At the GGA-PBE level, orthorhombic Ba₃Pb₅ (Cmcm) shows an E_f of -0.52 eV per atom.